We ran r2SCAN meta-GGA on CN2VZr2 (0 1 0) (space group Imm2, No. 44) (t_film = 6.7 Å) and found that its work function Φ is 2.89 eV.

We ran PBEsol+D3(BJ) on the (001) surface of SrTeO4 (space group P2/c) (10.6 Å film) and found that its ionization potential (IP) is 6.07 eV.

We ran HSE06 hybrid DFT on CaC2-type barium dioxide (1 0 0) (t_film = 20.8 Å) and found that its nearest-neighbor distance averaged over all atoms is 1.869 angstrom, its height difference between the highest and lowest nuclei in the film is 18.94 angstrom and its shortest nearest-neighbor distance is 1.466 angstrom.

We ran PBEsol+DMFT on the point defect V(Y)^0 in Ni4Sb2Y (space group P42/mnm, No. 136) (calculated in a cell of 28 atoms) and found that its max. long-lived d moment (PM state) is 0.119 μB and its maximum instantaneous local moment of a d shell is 0.997 μB.